First-principles data

When ordered SnS1.5Te0.25Se0.25 (space group R3m) is calculated with PBEsol+D3(BJ) (remark: doubtful: it includes the strain energy of another functional's geometry), the ΔH_mix relative to Sn2S3Se (R-3m) and Sn2S3Te (R-3m) is 3.698 meV atom⁻¹.